At the r²SCAN level, the 3C-SiC(110)–YZn interface shows an interface energy of 1.59 J/m². According to r²SCAN, Nb2AlC on AlN(0001) has an interface energy of 1.23 J/m². At the r2SCAN+rVV10 level, Ia-3 Y2O3(110) on Fm-3m Pt(110) (remark: an idealized interface; this method failed its lab check) shows an inverse interface capacitance with frozen ions of -1.0 m²/F and an added equivalent oxide thickness with frozen ions of -0.3 Å. At the r2SCAN+rVV10 level, the TaSe2/1L-h-BN junction shows a unrelaxed work of separation of 0.272 J/m², a spacing of 3.453 Å, a work function of the contact of 5.607 eV and a change of vacuum level on adding the sheet of -0.180 eV. At the r²SCAN level, Mg dopant on the interfacial In site of the TiN(001)/InP(001) contact (2D concentration of 1.43×10¹⁴ atoms per cm²) (remark: a nearly equal site gives another shift; the reference site may not be converged; a lone dopant may differ; an idealized interface; this method failed its lab check on Si and Ge) shows a segregation energy (from the interior of InP) of -0.63 eV. At the r²SCAN level, the GaN(000-1)–HfGe2 interface shows an interface energy of 0.66 J/m². According to r2SCAN+rVV10, C49 ZrSi2(021) covered by cubic TiC(100) has a work of separation of 2.21 J/m², a shortest distance across of 1.84 Å and a contact potential of -0.28 eV. At the a dielectric-dependent hybrid+SOC level, a β-Al0.75Ga1.25O3/β-Al0.75In0.25GaO3 heterostructure, strained to β-Al0.75In0.25GaO3 (001) shows an electron barrier from the first layer into the second of -0.206 eV, a theoretical first layer's gap of 5.711 eV and a theoretical second layer's gap of 5.496 eV.